ωB97M-V//r2SCAN+rVV10 run on bare (10-10) surface of wurtzite ZnO, ligand transfer O* + SOBr2 → O-SOBr* + Br*, which hands Br to a top Zn atom (originally bonded to 3 O), 1.34 nm² cell (remark: not checked against measurements; other bonds change too) finished: ΔE from the separated reactants to the product = -3.33 eV
harmonic transition-state theory on r2SCAN+rVV10//rev-vdW-DF2 run on surface reaction AlClI* → AlCl* + I* over η2-CuAl(001) (Al/Cu termination, b < c < a setting) (remark: the same calculation in rev-vdW-DF2 missed its lab check on barriers) finished: 200 °C forward rate constant, log10(k/s⁻¹) = 8.0, 300 °C forward rate constant, log10(k/s⁻¹) = 8.8, 400 °C forward rate constant, log10(k/s⁻¹) = 9.3, log10(k_rev/s⁻¹) at 300 °C, per site at unit coverages = 9.4
PBEsol ΔSCF on r2SCAN+rVV10 geometries run on pristine (-111) facet of m-HfO2, C atom (in C6H18N3Zr; bonded to 3 H and N; one of 6 alike) of the adsorbed product of the step Zr(NMe2)4 → Zr(NMe2)3* + NMe2*, coverage 0.76 per nm² (remark: its lab check passed, but had no case like this; the product may have lower forms) finished: C 1s BE (vs. E_vac of the adsorbate-free surface, one-point calibration to experiment) = 290.73 eV
r2SCAN molecular dynamics run on rearranged form of amorphous InGaZnO4 with OH, then modified (added HCl: 1.7 per nm²), recoil ejection of GaCl from the surface, kick along the outward normal to the group GaCl as a whole, which has 3 Ga-O bonds to the surface and whose Ga lies 1.71 Å below the highest atom, 1.16 nm² cell at 0 K, one trajectory after a recoil of 9.045 eV, the departing fragment being the kicked atoms with any ligands that hung on them, less any that have broken away (remark: may be off, as the trajectory didn't conserve energy well; a learned potential made the glass) finished: m_sph of the departing fragment at t = 181.3 fs = 0.00 μB, m_sph of the departing fragment at t = 238.68 fs = 0.00 μB, m_sph of the departing fragment at t = 339.18 fs = 0.00 μB, m_sph of the departing fragment at t = 442.68 fs = 0.00 μB
HSE06 on r2SCAN+rVV10 geometries run on Y-Ta co-doped m-HfO2 (P21/c), 6.25 cat% Y and 6.25 cat% Ta, clamped to the polar phase's (001) plane at +2% biaxial strain, in its own lowest orientation, one quasi-random Hf28Y2Ta2O64 cell (remark: not checked against measurements) finished: computed band gap Eg (counting any defect levels) = 5.2 eV
LAK on r2SCAN geometries run on amorphous multicomponent oxide with In, Ga and Zn cations in a mole ratio of 5:1:3, O atom (bonded to 2 In and 2 Zn; 3.22 Å from the defect) at an O vacancy with one H 3.8 Å away (charge -1; as H on metal; the missing O was bonded to 1 Ga and 2 Zn; the metals nearest to the vacant site are In at 1.6 Å, In at 1.8 Å, Zn at 1.9 Å, Zn at 3.5 Å and In at 3.6 Å) (remark: such values missed their lab check; a learned potential made the glass; it may ionize in a larger cell; metals trap two of the electrons, and in HSE06 such forms are almost never as stable as charge +1) finished: ¹⁷O quadrupolar coupling constant C_Q = 2.83 MHz
r2SCAN on r2SCAN+rVV10 geometries run on amorphous SiO2 with 4.1 OH per nm², V atom (in ClOV; bonded to O and Cl, and to 2 O of the surface) of the adsorbed product of the step O-H* + O-VOCl2* → (O)2VOCl* + HCl (earlier: VOCl3 binds at O-H and loses Cl as HCl), coverage 0.69 per nm² (remark: one small patch, and a learned potential made the glass; the surface is metastable, as it has a lower form; the product may have lower forms; less sure, as electrons probably drifted into a level that the hole pulls down) finished: q_Bader(V) with the core hole (hole charge included) = 1.85 e, number of electrons gained by the adsorbate on core-hole formation from Bader analysis, which overestimates the charge transfer = 0.69
r2SCAN meta-GGA run on bixbyite In2O3, (Zr_In–O_i) defect complex, in its lowest form at each charge (remark: the pair may not be bound; not checked against measurements) finished: ΔV_rel (q = +2, EF = EV) = 9.7 Å^3, relaxation volume in charge state +2 with the Fermi level at the conduction band minimum = 20.5 Å^3